At the r²SCAN level, PbYbF5 (space group C2/c, #15) shows an electron density of states mass of 32 m_e, an effective density of conduction states at 300 K of 4.6e+21 per cm³, a distance to the next conduction band of its spin of 0.00 eV, a distance to the conduction bottom of the other spin of 3.88 eV, a hole density of states mass of 23 m_e and an effective density of valence states at 300 K of 2.8e+21 per cm³.

At the r²SCAN level, Na3Er2BiS6 (space group C2/m, #12) shows a mean Bader charge (Na) of 0.87 e, a mean Bader charge (Er) of 1.98 e, a mean Bader charge (Bi) of 1.40 e and a mean Bader charge (S) of -1.32 e.

According to r²SCAN, La2Ni3IrGa4 (space group P-4m2, #115) has a plasma frequency of 3.95 eV, a rms Fermi velocity of 4.10 ×10⁵ m/s, a resistivity times mean free path of 13.6 ×10⁻¹⁶ Ω m², a lowest plasma frequency of 2.68 eV, a highest plasma frequency of 4.45 eV and a resistivity times mean free path along best axis of 10.7 ×10⁻¹⁶ Ω m².

At the r2SCAN+rVV10 shifted to the HSE06 gap level, KCeAuS3 (space group Cmcm, #63) shows a refractive index at 589 nm (along a) of 3.63, a refractive index at 589 nm (along b) of 2.66 and a refractive index at 589 nm (along c) of 3.98.

At the r²SCAN level, Cs(O2)4 (space group C2/m, #12) shows a log moment slope with log volume of 0.31 and a hydrostatic bulk modulus of 10.9 GPa.

According to r2SCAN+rVV10, Ba3As2S7 (space group C2/c, #15) has a mean Bader basin volume (Ba) of 26.1 Å³, a mean Bader basin volume (As) of 23.5 Å³ and a mean Bader basin volume (S) of 29.8 Å³.

At the r²SCAN level, La3Rh2Ir7 (space group R-3m, #166) shows an electrons per atom (filled shells, La 5d) of 2.2, a band centre from the Fermi level (filled shells, La 5d) of -2.95 eV, an electrons per atom (filled shells, La 4f) of 0.2, a band centre from the Fermi level (filled shells, La 4f) of -1.90 eV, an electrons per atom (filled shells, Rh 4d) of 8.2 and a band centre from the Fermi level (filled shells, Rh 4d) of -2.62 eV.

According to r²SCAN, Zr3Ir2CuGa2Al (space group Amm2, #38) has a states at the Fermi level of 0.21 per eV per atom.

According to r2SCAN+rVV10, C7H5N3O (space group P21/c, #14) has a calculated least direct gap of 2.65 eV.

According to r2SCAN+rVV10, CsK2TaTe4 (space group I-42m) has an electron effective mass of 0.85 m_e.

According to r2SCAN+U, SnW3(PO4)6 (space group P1, #1) has a bulk modulus of 57 GPa.

At the r2SCAN+rVV10 level, Cu2HgSiTe2Se2 (space group C2, #5) shows a field gradient Vzz (Te) of 36.0 ×10²¹ V/m², a field gradient's asymmetry (Te) of 0.73, a field gradient Vzz (Se) of 21.7 ×10²¹ V/m² and a field gradient's asymmetry (Se) of 0.55.